Calculated properties

- Zn2InPS2 (Imm2), temperature: 300, mass of: Zn, mass: 112.4: Boltzmann equation in r2SCAN+rVV10, with Zn's mass set to 112.4 share of κ_lat due to interband phonon tunnelling at 300 K (r2SCAN, Boltzmann equation, mass substitution on one element) 0.00 %, four-phonon contribution to the total scattering rate of heat-carrying phonons at 300 K with one element's mass modified (BTE, r2SCAN) 16.0 %, κ-weighted median phonon MFP at 300 K with mass substitution on one element (Boltzmann transport, r2SCAN meta-GGA) 257.2 nm, κL along a at 300 K (BTE, r2SCAN, one element's mass modified) 17.10 W/mK, b-axis lattice thermal conductivity at 300 K (BTE, r2SCAN) with the atomic mass of one element changed 19.39 W/mK, c-axis lattice thermal conductivity at 300 K from the Boltzmann transport equation in r2SCAN with the atomic mass of one element altered 17.19 W/mK
- cubic MgZn3S4 (magnesium zinc sulfide) (P-43m), temperature: 300, mass of: Mg, mass: 9.0: Boltzmann equation in r2SCAN, with Mg's mass set to 9 share of κ_lat due to interband phonon tunnelling at 300 K (r2SCAN, Boltzmann equation, mass substitution on one element) 1.17 %, four-phonon contribution to the total scattering rate of heat-carrying phonons at 300 K with one element's mass modified (BTE, r2SCAN) 10.4 %, κ-weighted median phonon MFP at 300 K with mass substitution on one element (Boltzmann transport, r2SCAN meta-GGA) 277.2 nm, κL along a at 300 K (BTE, r2SCAN, one element's mass modified) 17.06 W/mK, b-axis lattice thermal conductivity at 300 K (BTE, r2SCAN) with the atomic mass of one element changed 17.06 W/mK, c-axis lattice thermal conductivity at 300 K from the Boltzmann transport equation in r2SCAN with the atomic mass of one element altered 17.06 W/mK
- trigonal AlGe2Si2As (P3m1), temperature: 300, mass of: Si, mass: 56.0: Boltzmann equation in r2SCAN, with Si's mass set to 56 share of κ_lat due to interband phonon tunnelling at 300 K (r2SCAN, Boltzmann equation, mass substitution on one element) 0.28 %, four-phonon contribution to the total scattering rate of heat-carrying phonons at 300 K with one element's mass modified (BTE, r2SCAN) 7.3 %, κ-weighted median phonon MFP at 300 K with mass substitution on one element (Boltzmann transport, r2SCAN meta-GGA) 389.7 nm, κL along a at 300 K (BTE, r2SCAN, one element's mass modified) 64.02 W/mK, b-axis lattice thermal conductivity at 300 K (BTE, r2SCAN) with the atomic mass of one element changed 64.02 W/mK, c-axis lattice thermal conductivity at 300 K from the Boltzmann transport equation in r2SCAN with the atomic mass of one element altered 56.05 W/mK
- orthorhombic Al2SiO5 (Pnnm), temperature: 300, mass of: O, mass: 4.0: Boltzmann equation in r2SCAN, with O's mass set to 4 share of κ_lat due to interband phonon tunnelling at 300 K (r2SCAN, Boltzmann equation, mass substitution on one element) 2.69 %, four-phonon contribution to the total scattering rate of heat-carrying phonons at 300 K with one element's mass modified (BTE, r2SCAN) 6.0 %, κ-weighted median phonon MFP at 300 K with mass substitution on one element (Boltzmann transport, r2SCAN meta-GGA) 114.0 nm, κL along a at 300 K (BTE, r2SCAN, one element's mass modified) 14.24 W/mK, b-axis lattice thermal conductivity at 300 K (BTE, r2SCAN) with the atomic mass of one element changed 21.57 W/mK, c-axis lattice thermal conductivity at 300 K from the Boltzmann transport equation in r2SCAN with the atomic mass of one element altered 25.54 W/mK